{"formula": "Ge1 I2 La2", "sg": "P-3m1", "xc": "DFT-PBE", "volumetric mass density [g/cm^3]": 4.85, "decomposition energy (negative if stable) [meV/atom]": -21, "cohesive energy of the solid [eV atom⁻¹]": 4.27}
{"formula": "NbPtGe", "sg": "Pnma", "xc": "DFT (r2SCAN)", "volumetric mass density [g/cm^3]": 12.45, "decomposition energy (negative if stable) [meV/atom]": -9, "cohesive energy of the solid [eV atom⁻¹]": 5.91, "density of states at the Fermi energy [per eV per atom]": 0.53}
{"formula": "As1 I1 Te1", "sg": "Pc", "xc": "r2SCAN+rVV10", "volumetric mass density [g/cm^3]": 5.47, "decomposition energy (negative if stable) [meV/atom]": 37, "cohesive energy of the solid [eV atom⁻¹]": 2.43}
{"formula": "Li₂Pb₂Te₃ (lithium lead telluride)", "sg": "Pnma", "xc": "r2SCAN+rVV10", "volumetric mass density [g/cm^3]": 6.34, "cohesive energy of the solid [eV atom⁻¹]": 3.09}
{"formula": "Li-Mg-Pb compound Li₃MgPb₄", "sg": "Im-3m", "xc": "DFT (r2SCAN)", "volumetric mass density [g/cm^3]": 7.81, "decomposition energy (negative if stable) [meV/atom]": 9, "cohesive energy of the solid [eV atom⁻¹]": 2.47, "density of states at the Fermi energy [per eV per atom]": 0.33}
{"formula": "Sc₂AuGe (scandium gold germanide)", "sg": "Fm-3m", "xc": "DFT-PBE", "volumetric mass density [g/cm^3]": 7.66, "decomposition energy (negative if stable) [meV/atom]": 111, "cohesive energy of the solid [eV atom⁻¹]": 4.48, "density of states at the Fermi energy [per eV per atom]": 1.02}
{"formula": "Na3BO3", "sg": "P21/c", "xc": "DFT (r2SCAN)", "volumetric mass density [g/cm^3]": 2.54, "decomposition energy (negative if stable) [meV/atom]": -73, "cohesive energy of the solid [eV atom⁻¹]": 4.70}
{"formula": "LaBiTa₂O₈ (lanthanum bismuth tantalum oxide)", "sg": "C2", "xc": "r2SCAN+rVV10", "volumetric mass density [g/cm^3]": 8.68, "decomposition energy (negative if stable) [meV/atom]": 19, "cohesive energy of the solid [eV atom⁻¹]": 6.86}
{"formula": "CsTa(PO4)2", "sg": "C2/m", "xc": "DFT (r2SCAN)", "volumetric mass density [g/cm^3]": 4.11, "decomposition energy (negative if stable) [meV/atom]": -26, "cohesive energy of the solid [eV atom⁻¹]": 5.87}
{"formula": "terbium nitride", "sg": "Fm-3m", "xc": "DFT (r2SCAN)", "volumetric mass density [g/cm^3]": 9.59, "decomposition energy (negative if stable) [meV/atom]": -324, "lab value": "density 9.55 g/cm³ (cubic, 298 K)"}